Relaxed structures from a DFT study of these cases:
- tricarbonyl(trimethylenemethane)ruthenium adsorbed on a full inhibitor layer of thiophene (bound by thiophene → C4H3S* + ½ H2; 4.7 per nm²) on bare Cu(111)
- the reaction [C4H3S]* + Ru(tmm)(CO)3 → [C4H3S]Ru(tmm)(CO)2* + CO (Ru(tmm)(CO)3 = tricarbonyl(trimethylenemethane)ruthenium) at a full inhibitor layer of thiophene (bound by thiophene → C4H3S* + ½ H2; 4.7 per nm²) on bare Cu(111)
- tricarbonyl(trimethylenemethane)ruthenium adsorbed on a full inhibitor layer of thiophene (bound by thiophene → C4H3S* + ½ H2; 4.7 per nm²), less one molecule per cell, on bare Cu(111)
- the reaction [C4H3S]* + Ru(tmm)(CO)3 → [C4H3S]Ru(tmm)(CO)2* + CO (Ru(tmm)(CO)3 = tricarbonyl(trimethylenemethane)ruthenium) at a full inhibitor layer of thiophene (bound by thiophene → C4H3S* + ½ H2; 4.7 per nm²), less one molecule per cell, on bare Cu(111)
- the reaction Ru(tmm)(CO)3 → Ru(tmm)(CO)2* + CO* (Ru(tmm)(CO)3 = tricarbonyl(trimethylenemethane)ruthenium) at a full inhibitor layer of thiophene (bound by thiophene → C4H3S* + ½ H2; 4.7 per nm²), less one molecule per cell, on bare Cu(111)

They can include metastable forms and reference structures, such as a clean host or a free molecule. Learned potentials proposed many of the starting structures, and made any amorphous part.

A slab (C34Cu108H27O2RuS7), relaxed in r2SCAN+rVV10 with the first 54 atoms held:
179
Lattice="13.0813 0 0 -6.5407 11.3288 0 0 0 30" pbc="T T F"
Cu 2.907 0 6
Cu 7.267 0 6
Cu 11.628 0 6
Cu 0.727 1.259 6
Cu 5.087 1.259 6
Cu 9.448 1.259 6
Cu -1.454 2.518 6
Cu 2.907 2.518 6
Cu 7.267 2.518 6
Cu 0.727 3.776 6
Cu 5.087 3.776 6
Cu 9.448 3.776 6
Cu -1.454 5.035 6
Cu 2.907 5.035 6
Cu 7.267 5.035 6
Cu -3.634 6.294 6
Cu 0.727 6.294 6
Cu 5.087 6.294 6
Cu -1.454 7.553 6
Cu 2.907 7.553 6
Cu 7.267 7.553 6
Cu -3.634 8.811 6
Cu 0.727 8.811 6
Cu 5.087 8.811 6
Cu -5.814 10.07 6
Cu -1.453 10.07 6
Cu 2.907 10.07 6
Cu 1.454 0 8.056
Cu 5.814 0 8.056
Cu 10.174 0 8.056
Cu -0.727 1.259 8.056
Cu 3.634 1.259 8.056
Cu 7.994 1.259 8.056
Cu 1.454 2.518 8.056
Cu 5.814 2.518 8.056
Cu 10.174 2.518 8.056
Cu -0.727 3.776 8.056
Cu 3.634 3.776 8.056
Cu 7.994 3.776 8.056
Cu -2.907 5.035 8.056
Cu 1.454 5.035 8.056
Cu 5.814 5.035 8.056
Cu -0.727 6.294 8.056
Cu 3.634 6.294 8.056
Cu 7.994 6.294 8.056
Cu -2.907 7.553 8.056
Cu 1.454 7.553 8.056
Cu 5.814 7.553 8.056
Cu -5.087 8.811 8.056
Cu -0.727 8.811 8.056
Cu 3.634 8.811 8.056
Cu -2.907 10.07 8.056
Cu 1.454 10.07 8.056
Cu 5.814 10.07 8.056
Cu 2.173 1.226 10.117
Cu 6.516 1.242 10.088
Cu 10.894 1.274 10.126
Cu -0.014 2.479 10.108
Cu 4.364 2.495 10.069
Cu 8.735 2.479 10.118
Cu 2.181 3.768 10.064
Cu 6.529 3.78 10.114
Cu 10.899 3.766 10.084
Cu -0.011 5.05 10.131
Cu 4.373 5.021 10.113
Cu 8.699 5.019 10.094
Cu -2.182 6.263 10.101
Cu 2.172 6.289 10.071
Cu 6.54 6.291 10.076
Cu -0.008 7.526 10.1
Cu 4.345 7.534 10.114
Cu -4.364 7.575 10.104
Cu -2.187 8.796 10.097
Cu 2.196 8.805 10.115
Cu 6.55 8.803 10.109
Cu -0.038 10.052 10.09
Cu 4.337 10.065 10.085
Cu 2.17 11.315 10.076
Cu 6.541 11.314 10.097
Cu 4.328 0.001 10.234
Cu -4.352 10.066 10.15
Cu 0.762 3.755 12.043
Cu 2.9 2.529 12.053
Cu 7.3 2.49 12.069
Cu 9.405 3.771 12.113
Cu 2.921 5.016 12.078
Cu 5.092 6.277 12.127
Cu 9.432 6.252 12.051
Cu -1.419 7.47 12.116
Cu 7.28 7.533 12.14
Cu 0.709 8.8 12.053
Cu 5.048 8.83 12.086
Cu 0.665 11.296 12.068
Cu 5.085 11.312 12.071
Cu 0.678 1.228 12.186
Cu 9.446 1.188 12.22
Cu -1.451 2.52 12.215
Cu 5.033 3.756 12.162
Cu -1.463 4.973 12.199
Cu 7.234 5.043 12.187
Cu 0.772 6.285 12.231
Cu 2.906 7.523 12.19
Cu -3.641 8.816 12.19
Cu -1.449 10.026 12.205
Cu 7.227 10.042 12.161
Cu 2.849 10.07 12.192
Cu 2.852 0.038 12.348
Cu 5.099 1.301 12.253
C -2.523 8.897 13.795
C 5.093 2.526 13.875
C -1.706 3.613 13.869
C 1.928 6.645 13.855
C 6.845 6.896 13.909
C 2.691 11.295 13.856
C 1.793 0.25 14.024
H 1.271 2.37 14.165
S -2.12 7.293 14.397
C 1.033 1.35 14.463
S 6.377 3.565 14.454
H 1.598 8.689 14.535
H 4.582 10.466 14.524
H -1.933 10.88 14.508
H 0.091 4.613 14.592
S 5.361 7.51 14.579
C -1.797 9.806 14.576
S 7.787 0.424 14.723
S 9.862 3.241 14.661
S 2.528 5.223 14.695
C -0.916 4.28 14.807
H 8.607 6.012 14.828
C 1.924 7.686 14.785
C 3.599 10.823 14.805
H 3.421 1.603 14.9
C 4.291 2.24 14.977
C 7.629 6.453 14.967
S -5.293 10.202 15.011
C 0.033 1.09 15.439
C -1.016 7.855 15.583
C -0.957 9.213 15.556
H -0.634 1.843 15.838
C 6.566 11.119 15.825
C 5.829 3.593 16.075
C 10.289 3.985 16.142
C -1.517 4.482 16.072
C 2.354 7.339 16.086
C 3.146 10.845 16.14
C 4.7 2.826 16.195
C 2.715 6.021 16.196
C 7.054 6.635 16.244
H -0.506 7.173 16.242
C 5.806 7.199 16.205
H -0.328 9.782 16.225
C 8.409 0.006 16.258
H 5.913 10.643 16.535
H 4.326 0.346 16.751
H 6.336 4.175 16.828
H -1.021 4.96 16.908
H 2.386 8.042 16.91
H 9.616 3.989 16.987
H 5.151 7.441 17.025
H 3.735 10.524 16.991
H 4.178 2.69 17.135
H 3.085 5.493 17.062
H 7.831 0.163 17.158
H 7.546 6.357 17.168
H 2.086 1.45 17.257
C -3.617 8.241 17.62
C -2.383 11.085 17.641
Ru -4.344 9.972 17.658
O -3.14 7.205 17.791
H -1.557 10.471 17.977
C 2.042 0.847 18.157
C 7.073 9.413 18.312
C 3.209 0.178 18.614
H 1.257 1.09 18.863
O 6.108 9.107 18.87
C -3.6 10.489 19.605
H -2.779 9.87 19.946
H -4.38 10.669 20.336

A slab (C31Cu108H24O3RuS6), relaxed in r2SCAN+rVV10 with the first 54 atoms held:
173
Lattice="13.0813 0 0 -6.5407 11.3288 0 0 0 27.5" pbc="T T F"
Cu 2.907 0 6
Cu 7.267 0 6
Cu 11.628 0 6
Cu 0.727 1.259 6
Cu 5.087 1.259 6
Cu 9.448 1.259 6
Cu -1.454 2.518 6
Cu 2.907 2.518 6
Cu 7.267 2.518 6
Cu 0.727 3.776 6
Cu 5.087 3.776 6
Cu 9.448 3.776 6
Cu -1.454 5.035 6
Cu 2.907 5.035 6
Cu 7.267 5.035 6
Cu -3.634 6.294 6
Cu 0.727 6.294 6
Cu 5.087 6.294 6
Cu -1.454 7.553 6
Cu 2.907 7.553 6
Cu 7.267 7.553 6
Cu -3.634 8.811 6
Cu 0.727 8.811 6
Cu 5.087 8.811 6
Cu -5.814 10.07 6
Cu -1.453 10.07 6
Cu 2.907 10.07 6
Cu 1.454 0 8.055
Cu 5.814 0 8.055
Cu 10.174 0 8.055
Cu -0.727 1.259 8.055
Cu 3.634 1.259 8.055
Cu 7.994 1.259 8.055
Cu 1.454 2.518 8.055
Cu 5.814 2.518 8.055
Cu 10.174 2.518 8.055
Cu -0.727 3.776 8.055
Cu 3.634 3.776 8.055
Cu 7.994 3.776 8.055
Cu -2.907 5.035 8.055
Cu 1.454 5.035 8.055
Cu 5.814 5.035 8.055
Cu -0.727 6.294 8.055
Cu 3.634 6.294 8.055
Cu 7.994 6.294 8.055
Cu -2.907 7.553 8.055
Cu 1.454 7.553 8.055
Cu 5.814 7.553 8.055
Cu -5.087 8.811 8.055
Cu -0.727 8.811 8.055
Cu 3.634 8.811 8.055
Cu -2.907 10.07 8.055
Cu 1.454 10.07 8.055
Cu 5.814 10.07 8.055
Cu 8.71 0.003 10.07
Cu 2.162 1.239 10.075
Cu 6.518 1.26 10.135
Cu 10.874 1.259 10.093
Cu -0.013 2.505 10.095
Cu 4.363 2.481 10.121
Cu 8.699 2.507 10.112
Cu -2.178 3.778 10.083
Cu 2.154 3.756 10.096
Cu 6.528 3.772 10.114
Cu 4.363 4.996 10.092
Cu 8.71 5.026 10.096
Cu -2.178 6.289 10.088
Cu 2.178 6.277 10.092
Cu 6.54 6.29 10.115
Cu 0.003 7.518 10.099
Cu 4.338 7.538 10.128
Cu 8.698 7.528 10.097
Cu -2.162 8.826 10.109
Cu 2.173 8.791 10.079
Cu 6.524 8.799 10.096
Cu -4.391 10.041 10.088
Cu -0.014 10.078 10.116
Cu 4.363 10.057 10.091
Cu -6.535 11.321 10.147
Cu -2.182 11.32 10.085
Cu 0.032 5.024 10.196
Cu -3.677 11.278 12.044
Cu 7.305 0.002 12.135
Cu 11.596 0.013 12.098
Cu 2.885 2.469 12.068
Cu 11.571 2.548 12.088
Cu 9.453 3.79 12.103
Cu -1.456 5.05 12.137
Cu 2.899 4.968 12.072
Cu 7.316 5.039 12.137
Cu -3.613 6.286 12.127
Cu 5.062 6.252 12.085
Cu -1.457 7.553 12.121
Cu -3.611 8.774 12.059
Cu 0.683 8.833 12.069
Cu 2.886 10.052 12.053
Cu 0.726 1.245 12.2
Cu 9.429 1.25 12.175
Cu 7.238 2.525 12.161
Cu 5.041 3.679 12.189
Cu 2.875 7.531 12.181
Cu 7.273 7.557 12.186
Cu 5.033 8.83 12.151
Cu 7.232 10.054 12.213
Cu 5.052 1.178 12.269
Cu 0.691 3.715 12.281
Cu 0.739 6.307 12.294
Cu -1.49 10.073 12.265
C 6.835 8.55 13.825
C 0.68 2.382 13.883
C 1.828 7.022 13.878
C -1.787 11.319 13.919
C 9.132 1.023 14.052
C 5.431 3.756 14.067
H 2.642 0.298 14.397
S 6.323 5.198 14.411
H 1.19 9.022 14.48
H -4.429 9.555 14.466
S 5.265 8.392 14.596
S -0.785 1.855 14.684
H 2.626 2.972 14.661
C 7.603 9.372 14.656
H 3.285 10.386 14.653
C 3.641 0.087 14.764
S 2.63 5.755 14.762
C 1.655 8.086 14.77
S 8.569 2.395 14.94
C 1.617 2.648 14.882
C -2.154 6.468 14.933
H 8.795 6.894 14.945
S -0.402 11.09 14.948
C 9.442 0.023 14.959
H -2.518 8.61 15.038
H 9.243 5.106 15.061
C -3.531 6.141 15.145
C -1.8 7.821 15.225
H -0.757 8.103 15.206
H 4.644 2.196 15.348
C 5.186 3.126 15.27
H -1.495 4.433 15.293
H -0.161 5.703 15.35
C -1.221 5.478 15.373
C 6.945 9.864 15.81
C 5.652 9.432 15.904
C 6.404 4.941 16.112
C 2.138 7.866 16.075
C -2.632 11.276 16.141
C 1.158 2.459 16.202
C 2.709 6.623 16.226
C 9.225 0.37 16.313
C -0.146 2.03 16.258
C 5.72 3.79 16.407
C -1.295 11.085 16.398
C 8.739 1.645 16.469
H -5.664 10.493 16.552
H 4.933 9.634 16.683
H 6.899 5.637 16.772
H 3.153 0.003 16.914
H 2.053 8.587 16.879
Ru -2.332 6.557 17.008
H -0.744 1.798 17.128
H 1.773 2.624 17.079
H 3.157 6.193 17.11
H 2.88 11.039 17.151
H 8.492 2.165 17.381
H 5.608 3.416 17.419
H -0.808 10.961 17.354
C -3.521 7.822 17.806
C -2.868 5.012 17.994
C -0.812 6.993 18.081
O -4.219 8.61 18.259
O 9.896 4.07 18.565
O 0.107 7.256 18.712

A slab (C31Cu108H24O3RuS6), relaxed in r2SCAN+rVV10 with the first 54 atoms held:
173
Lattice="13.0813 0 0 -6.5407 11.3288 0 0 0 27.5" pbc="T T F"
Cu 2.907 0 6
Cu 7.267 0 6
Cu 11.628 0 6
Cu 0.727 1.259 6
Cu 5.087 1.259 6
Cu 9.448 1.259 6
Cu -1.454 2.518 6
Cu 2.907 2.518 6
Cu 7.267 2.518 6
Cu 0.727 3.776 6
Cu 5.087 3.776 6
Cu 9.448 3.776 6
Cu -1.454 5.035 6
Cu 2.907 5.035 6
Cu 7.267 5.035 6
Cu -3.634 6.294 6
Cu 0.727 6.294 6
Cu 5.087 6.294 6
Cu -1.454 7.553 6
Cu 2.907 7.553 6
Cu 7.267 7.553 6
Cu -3.634 8.811 6
Cu 0.727 8.811 6
Cu 5.087 8.811 6
Cu -5.814 10.07 6
Cu -1.453 10.07 6
Cu 2.907 10.07 6
Cu 1.454 0 8.055
Cu 5.814 0 8.055
Cu 10.174 0 8.055
Cu -0.727 1.259 8.055
Cu 3.634 1.259 8.055
Cu 7.994 1.259 8.055
Cu 1.454 2.518 8.055
Cu 5.814 2.518 8.055
Cu 10.174 2.518 8.055
Cu -0.727 3.776 8.055
Cu 3.634 3.776 8.055
Cu 7.994 3.776 8.055
Cu -2.907 5.035 8.055
Cu 1.454 5.035 8.055
Cu 5.814 5.035 8.055
Cu -0.727 6.294 8.055
Cu 3.634 6.294 8.055
Cu 7.994 6.294 8.055
Cu -2.907 7.553 8.055
Cu 1.454 7.553 8.055
Cu 5.814 7.553 8.055
Cu -5.087 8.811 8.055
Cu -0.727 8.811 8.055
Cu 3.634 8.811 8.055
Cu -2.907 10.07 8.055
Cu 1.454 10.07 8.055
Cu 5.814 10.07 8.055
Cu 2.165 1.236 10.077
Cu 10.885 1.263 10.097
Cu -0.009 2.506 10.087
Cu 4.374 2.476 10.12
Cu 8.702 2.511 10.094
Cu -2.175 3.776 10.09
Cu 2.152 3.751 10.099
Cu 6.521 3.777 10.106
Cu 4.356 4.995 10.089
Cu 8.709 5.029 10.096
Cu -2.179 6.292 10.088
Cu 2.177 6.277 10.091
Cu 6.538 6.293 10.115
Cu 0.004 7.523 10.102
Cu 4.334 7.537 10.128
Cu 8.698 7.531 10.101
Cu -2.157 8.832 10.111
Cu 2.17 8.789 10.08
Cu 6.525 8.795 10.093
Cu -4.387 10.039 10.092
Cu 4.366 10.054 10.082
Cu -6.53 11.314 10.127
Cu -2.179 11.322 10.094
Cu 2.164 11.327 10.067
Cu 6.523 1.245 10.154
Cu 0.026 5.026 10.188
Cu -0.005 10.101 10.159
Cu 2.906 10.037 12.034
Cu -3.676 11.272 12.049
Cu 9.467 1.256 12.134
Cu 2.888 2.469 12.062
Cu 7.23 2.553 12.115
Cu 11.592 2.554 12.116
Cu 9.45 3.785 12.099
Cu 2.887 4.961 12.074
Cu 7.307 5.043 12.138
Cu -1.461 5.055 12.135
Cu 5.056 6.243 12.078
Cu -3.617 6.285 12.127
Cu -1.453 7.558 12.12
Cu -3.606 8.772 12.067
Cu 0.69 8.838 12.079
Cu 5.068 11.321 12.08
Cu 0.722 1.236 12.172
Cu 5.028 3.688 12.192
Cu 2.864 7.519 12.193
Cu 7.271 7.551 12.197
Cu 5.037 8.813 12.15
Cu 7.23 10.039 12.201
Cu 7.375 0.037 12.284
Cu 5.066 1.177 12.294
Cu 0.685 3.711 12.27
Cu 0.735 6.292 12.287
Cu -1.474 10.083 12.287
C 6.779 8.533 13.832
C 8.712 0.722 13.881
C 0.423 2.211 13.873
C 1.801 6.974 13.887
C -1.886 11.321 13.943
C 5.323 3.761 14.085
H 2.525 0.43 14.248
S 6.339 5.102 14.472
H 0.991 8.913 14.475
H -4.524 9.586 14.511
H 3.032 10.152 14.513
S 5.208 8.309 14.587
C 3.478 0.149 14.691
S 12.032 1.669 14.655
H 2.272 3.033 14.671
C 7.517 9.353 14.694
S 8.267 2.152 14.776
S 2.649 5.754 14.797
C 1.515 8.012 14.779
C 2.662 11.128 14.804
C 1.272 2.674 14.878
C -2.23 6.392 14.915
H 8.705 6.725 14.938
H 9.226 4.953 14.997
C 9.49 5.997 15.116
H -2.689 8.511 15.083
S -0.625 10.98 15.095
H -1.483 4.377 15.206
H -0.908 8.075 15.241
H 4.373 2.25 15.314
C 4.998 3.129 15.268
C -1.254 5.43 15.32
H -0.205 5.703 15.306
C -1.938 7.749 15.25
C 5.555 9.316 15.928
C 6.835 9.79 15.855
C 9.18 0.226 16.146
C 1.957 7.815 16.102
C -2.935 11.304 16.084
C -0.523 2.087 16.23
C 0.744 2.613 16.187
C 6.375 4.796 16.166
C 8.687 1.502 16.293
C 2.602 6.611 16.269
C 5.58 3.708 16.426
C -1.645 11.016 16.455
H -5.801 10.41 16.621
H 4.829 9.46 16.713
H 2.788 0.087 16.784
H 6.921 5.428 16.85
H 1.792 8.523 16.905
Ru -2.412 6.409 16.991
H 2.975 10.953 16.982
H 11.924 1.923 17.089
H 1.283 2.945 17.067
H 8.566 2.073 17.201
H 3.037 6.204 17.17
H 5.419 3.324 17.427
H -1.26 10.838 17.449
C -3.659 7.598 17.821
C 10.209 4.814 17.93
C -0.916 6.878 18.082
O -4.398 8.337 18.291
O 9.936 3.842 18.475
O -0.015 7.166 18.729

A slab (C31Cu108H24O3RuS6), relaxed in r2SCAN+rVV10 with the first 54 atoms held:
173
Lattice="13.0813 0 0 -6.5407 11.3288 0 0 0 27.5" pbc="T T F"
Cu 2.907 0 6
Cu 7.267 0 6
Cu 11.628 0 6
Cu 0.727 1.259 6
Cu 5.087 1.259 6
Cu 9.448 1.259 6
Cu -1.454 2.518 6
Cu 2.907 2.518 6
Cu 7.267 2.518 6
Cu 0.727 3.776 6
Cu 5.087 3.776 6
Cu 9.448 3.776 6
Cu -1.454 5.035 6
Cu 2.907 5.035 6
Cu 7.267 5.035 6
Cu -3.634 6.294 6
Cu 0.727 6.294 6
Cu 5.087 6.294 6
Cu -1.454 7.553 6
Cu 2.907 7.553 6
Cu 7.267 7.553 6
Cu -3.634 8.811 6
Cu 0.727 8.811 6
Cu 5.087 8.811 6
Cu -5.814 10.07 6
Cu -1.453 10.07 6
Cu 2.907 10.07 6
Cu 1.454 0 8.055
Cu 5.814 0 8.055
Cu 10.174 0 8.055
Cu -0.727 1.259 8.055
Cu 3.634 1.259 8.055
Cu 7.994 1.259 8.055
Cu 1.454 2.518 8.055
Cu 5.814 2.518 8.055
Cu 10.174 2.518 8.055
Cu -0.727 3.776 8.055
Cu 3.634 3.776 8.055
Cu 7.994 3.776 8.055
Cu -2.907 5.035 8.055
Cu 1.454 5.035 8.055
Cu 5.814 5.035 8.055
Cu -0.727 6.294 8.055
Cu 3.634 6.294 8.055
Cu 7.994 6.294 8.055
Cu -2.907 7.553 8.055
Cu 1.454 7.553 8.055
Cu 5.814 7.553 8.055
Cu -5.087 8.811 8.055
Cu -0.727 8.811 8.055
Cu 3.634 8.811 8.055
Cu -2.907 10.07 8.055
Cu 1.454 10.07 8.055
Cu 5.814 10.07 8.055
Cu 0.001 2.507 10.029
Cu 2.162 1.239 10.12
Cu 6.539 1.222 10.11
Cu 10.907 1.246 10.101
Cu 4.348 2.494 10.097
Cu 8.727 2.519 10.104
Cu 2.18 3.747 10.137
Cu 6.528 3.762 10.059
Cu 10.897 3.757 10.097
Cu 0.012 5.028 10.094
Cu 4.311 5.028 10.098
Cu 8.724 5.03 10.087
Cu -2.21 6.298 10.114
Cu 2.173 6.294 10.088
Cu 6.533 6.293 10.065
Cu -0.029 7.523 10.131
Cu 4.358 7.566 10.127
Cu -2.186 8.799 10.078
Cu 2.184 8.807 10.11
Cu 6.535 8.81 10.083
Cu -0.019 10.069 10.094
Cu 4.334 10.055 10.129
Cu -2.205 11.321 10.12
Cu 2.177 11.321 10.084
Cu 6.547 11.304 10.107
Cu -4.335 7.541 10.154
Cu -4.367 10.053 10.217
Cu 11.595 0.008 12.102
Cu 5.145 1.227 12.138
Cu 0.667 1.255 12.126
Cu 9.463 1.279 12.117
Cu 7.25 2.53 12.064
Cu 0.68 3.766 12.123
Cu 5.069 3.796 12.066
Cu -1.431 5.045 12.054
Cu 7.204 5.022 12.061
Cu 5.097 6.282 12.08
Cu 7.283 7.519 12.064
Cu 0.714 8.784 12.052
Cu -1.473 10.055 12.098
Cu 2.89 0.008 12.245
Cu 2.876 2.527 12.19
Cu 11.61 2.518 12.157
Cu 9.427 3.77 12.179
Cu 2.854 5.016 12.198
Cu 0.746 6.306 12.198
Cu -1.484 7.508 12.22
Cu 2.91 7.58 12.156
Cu 5.092 8.823 12.214
Cu 2.881 10.106 12.224
Cu 0.739 11.277 12.191
Cu 9.413 6.194 12.296
Cu -3.567 8.784 12.256
Cu 7.257 10.017 12.259
C -0.025 2.56 13.546
C 3.355 1.572 13.806
C 9.296 4.848 13.896
C 2.216 5.901 13.853
C -2.317 8.484 13.899
C 6.154 9.468 13.874
C 1.787 11.047 13.877
H -0.285 9.249 14.179
S 4.993 1.902 14.394
H -1.732 4.523 14.534
H 6.719 7.443 14.456
H 1.755 0.301 14.569
C 2.794 0.61 14.633
S 8.59 1.27 14.648
H 0.248 5.392 14.647
S 3.602 6.676 14.594
C -1.167 8.811 14.632
O 0.027 2.602 14.718
H 1.839 9.013 14.666
C 10.307 4.583 14.821
S 7.79 4.842 14.783
C 1.211 5.856 14.822
C 6.359 8.417 14.77
S 5.572 10.826 14.813
C 1.949 10.073 14.864
S -3.484 7.903 15.057
C 3.659 0.098 15.664
C 4.91 0.728 15.703
H 3.125 3.552 15.71
C -1.231 8.568 16.02
H 5.835 0.301 16.063
C 1.553 6.431 16.068
C 2.831 6.921 16.106
C 6.06 8.702 16.117
H -3.061 10.466 16.124
C 8.886 0.604 16.198
C 9.882 4.395 16.151
C 2.252 10.566 16.153
C 8.521 4.512 16.294
C 5.609 9.986 16.297
C -2.45 8.071 16.404
H 5.521 3.527 16.495
C 2.842 3.347 16.736
H -0.416 8.776 16.702
H 0.88 6.452 16.916
H 3.359 7.372 16.933
H 6.193 7.994 16.926
H 9.091 1.24 17.046
H 1.783 3.42 16.952
H 10.555 4.185 16.973
H 2.391 9.93 17.019
H 7.929 4.42 17.193
H 5.341 10.476 17.22
H -2.786 7.816 17.399
C 5.151 3.32 17.493
Ru 3.804 1.505 17.602
C 3.777 3.573 17.787
C 2.2 0.579 17.995
O 1.214 0.083 18.316
H 5.869 3.377 18.303
C 4.921 0.403 18.651
C 3.37 3.069 19.07
H 2.322 3.129 19.342
O -0.923 11.103 19.319
H 4.072 3.106 19.894

A slab (C24Cu108H18S6), relaxed in r2SCAN+rVV10 with the first 54 atoms held:
156
Lattice="13.0813 0 0 -6.5407 11.3288 0 0 0 25" pbc="T T F"
Cu 2.907 0 6
Cu 7.267 0 6
Cu 11.628 0 6
Cu 0.727 1.259 6
Cu 5.087 1.259 6
Cu 9.448 1.259 6
Cu -1.454 2.518 6
Cu 2.907 2.518 6
Cu 7.267 2.518 6
Cu 0.727 3.776 6
Cu 5.087 3.776 6
Cu 9.448 3.776 6
Cu -1.454 5.035 6
Cu 2.907 5.035 6
Cu 7.267 5.035 6
Cu -3.634 6.294 6
Cu 0.727 6.294 6
Cu 5.087 6.294 6
Cu -1.454 7.553 6
Cu 2.907 7.553 6
Cu 7.267 7.553 6
Cu -3.634 8.811 6
Cu 0.727 8.811 6
Cu 5.087 8.811 6
Cu -5.814 10.07 6
Cu -1.453 10.07 6
Cu 2.907 10.07 6
Cu 1.454 0 8.056
Cu 5.814 0 8.056
Cu 10.174 0 8.056
Cu -0.727 1.259 8.056
Cu 3.634 1.259 8.056
Cu 7.994 1.259 8.056
Cu 1.454 2.518 8.056
Cu 5.814 2.518 8.056
Cu 10.174 2.518 8.056
Cu -0.727 3.776 8.056
Cu 3.634 3.776 8.056
Cu 7.994 3.776 8.056
Cu -2.907 5.035 8.056
Cu 1.454 5.035 8.056
Cu 5.814 5.035 8.056
Cu -0.727 6.294 8.056
Cu 3.634 6.294 8.056
Cu 7.994 6.294 8.056
Cu -2.907 7.553 8.056
Cu 1.454 7.553 8.056
Cu 5.814 7.553 8.056
Cu -5.087 8.811 8.056
Cu -0.727 8.811 8.056
Cu 3.634 8.811 8.056
Cu -2.907 10.07 8.056
Cu 1.454 10.07 8.056
Cu 5.814 10.07 8.056
Cu 2.184 1.239 10.094
Cu 6.522 1.223 10.12
Cu 10.889 1.239 10.09
Cu 0 2.514 10.063
Cu 4.349 2.487 10.099
Cu 8.726 2.521 10.121
Cu 2.198 3.749 10.121
Cu 6.524 3.76 10.065
Cu 10.88 3.777 10.084
Cu 0.01 5.038 10.082
Cu 4.312 5.03 10.105
Cu 8.715 5.023 10.092
Cu -2.199 6.309 10.132
Cu 2.176 6.291 10.088
Cu 6.53 6.276 10.064
Cu -0.008 7.515 10.136
Cu 8.734 7.524 10.12
Cu 4.377 7.571 10.107
Cu -2.188 8.799 10.11
Cu 2.173 8.826 10.085
Cu 6.536 8.81 10.086
Cu -0.025 10.071 10.109
Cu 4.339 10.061 10.132
Cu 2.17 11.327 10.084
Cu 6.54 11.304 10.082
Cu -4.373 10.069 10.184
Cu -2.183 11.29 10.154
Cu 7.238 7.494 12.045
Cu 11.608 0.037 12.107
Cu 0.686 1.261 12.066
Cu 9.47 1.286 12.139
Cu -1.454 2.524 12.085
Cu 7.236 2.537 12.069
Cu 0.693 3.731 12.073
Cu 5.062 3.794 12.072
Cu -1.41 5.029 12.057
Cu 7.194 5.014 12.086
Cu 5.066 6.294 12.094
Cu 2.939 7.614 12.069
Cu 0.761 8.778 12.056
Cu 2.892 0.016 12.213
Cu 5.114 1.224 12.167
Cu 2.874 2.515 12.197
Cu 9.432 3.784 12.209
Cu 2.888 5.028 12.218
Cu -1.436 7.514 12.215
Cu -3.692 8.739 12.15
Cu 5.088 8.836 12.237
Cu -1.435 10.014 12.24
Cu 2.889 10.122 12.211
Cu 7.232 10.056 12.225
Cu 0.74 11.308 12.18
Cu 9.435 6.223 12.258
Cu 0.788 6.259 12.252
C 3.374 1.631 13.86
C 9.347 5.061 13.899
C 1.858 5.509 13.901
C -1.69 8.907 13.856
C 6.174 9.655 13.882
C 1.769 11.22 13.861
S 4.968 1.987 14.52
H 0.515 3.916 14.543
H -1.725 4.469 14.494
H 6.595 7.598 14.472
H 0.101 7.841 14.526
S -3.312 8.962 14.529
S 8.571 1.435 14.643
H 1.793 9.184 14.629
H 1.676 0.551 14.687
C -0.953 8.045 14.678
C 2.701 0.88 14.819
C 10.315 4.578 14.783
C 1.174 4.729 14.838
S 7.841 5.114 14.787
S 2.846 6.633 14.809
C 6.255 8.582 14.775
C 1.912 10.238 14.841
S 5.603 11.034 14.801
C -1.669 7.479 15.762
C -2.981 7.861 15.799
C 3.448 0.582 15.986
C 4.718 1.088 15.962
C 9.853 4.259 16.078
C 5.875 8.869 16.105
C 2.207 10.717 16.136
C 8.854 0.754 16.191
C 8.51 4.497 16.236
C 1.42 5.048 16.189
C 2.312 6.082 16.337
C 5.49 10.173 16.276
H -1.218 6.809 16.483
H -3.747 7.578 16.507
H 5.497 1 16.705
H -3.482 11.324 16.809
H 10.491 3.879 16.867
H 5.893 8.138 16.905
H 9.066 1.382 17.044
H 0.968 4.526 17.024
H 2.332 10.071 16.996
H 7.903 4.351 17.118
H 5.158 10.66 17.181
H 2.688 6.513 17.253
